Rb4CdAsP [R3m], on the lattice of K4CdAsP
functional: r²SCAN
avg. NN distance r_NN: 2.955 angstrom
mean distance between the Rb site and its first-shell neighbors: 3.689 angstrom

anatase-type tin dioxide, -4.5% biaxial strain in the (100) plane, other dimensions held
functional: PBEsol
avg. NN distance r_NN: 1.990 angstrom
distance from tin to the closest atom in its first coordination shell: 1.969 angstrom
first-shell Sn bond distance (max.): 2.064 angstrom

Ni1 Sn1 [Pnma], -2.25% uniaxial strain along [001], other dimensions held
functional: PBEsol
avg. NN distance r_NN: 2.521 angstrom
distance from tin to the closest atom in its first coordination shell: 2.521 angstrom
first-shell Sn bond distance (max.): 2.664 angstrom

Ge2S3Se [P3m1], on the lattice of Sn2S3Se
functional: PBE+D3(BJ)
avg. NN distance r_NN: 2.533 angstrom
⟨d_NN⟩ (Ge site, 6-fold coordination): 2.540 angstrom

As1 Ga2 Sb1 [Pmm2], +2% biaxial strain in the (001) plane, other dimensions held
functional: PBE
avg. NN distance r_NN: 2.582 angstrom
distance from gallium to the closest atom in its first coordination shell: 2.529 angstrom
first-shell Ga bond distance (max.): 2.734 angstrom

Mo1 Te4 W1 [Pmn21], +1% biaxial strain in the (001) plane, other dimensions held
functional: PBE+D3(BJ)
avg. NN distance r_NN: 2.744 angstrom
distance from molybdenum to the closest atom in its first coordination shell: 2.715 angstrom
first-shell Mo bond distance (max.): 2.882 angstrom

γ'-molybdenum monocarbide [P63/mmc], on the lattice of MoN
functional: PBEsol
avg. NN distance r_NN: 2.154 angstrom
⟨d_NN⟩ (C site, 6-fold coordination): 2.161 angstrom

Ba2 O9 Sr1 Ti3 [Cmmm], +1.6% uniaxial strain along [100], other dimensions held
functional: r²SCAN
avg. NN distance r_NN: 2.151 angstrom
distance from oxygen to the closest atom in its first coordination shell: 1.984 angstrom
first-shell O bond distance (max.): 2.024 angstrom

Cu1 Li1 [Pm-3m], on the lattice of LiAu
functional: PBEsol
remark: doubtful
avg. NN distance r_NN: 2.672 angstrom
⟨d_NN⟩ (Cu site, 8-fold coordination): 2.672 angstrom

PZT 50/50 [R3m], +1% biaxial strain in the (0001) plane, other dimensions held
functional: r²SCAN
avg. NN distance r_NN: 2.054 angstrom
distance from titanium to the closest atom in its first coordination shell: 1.892 angstrom
first-shell Ti bond distance (max.): 2.113 angstrom

Hg3 Se1 Te3 Zn1 [R3m], on the lattice of Cd3ZnSeTe3
functional: PBE
avg. NN distance r_NN: 2.719 angstrom
⟨d_NN⟩ (Hg site, 4-fold coordination): 2.813 angstrom

Ti2PtPdSi4 [Pm], -3.6% biaxial strain in the (100) plane, other dimensions held
functional: PBE
avg. NN distance r_NN: 2.424 angstrom
distance from titanium to the closest atom in its first coordination shell: 2.462 angstrom
first-shell Ti bond distance (max.): 2.961 angstrom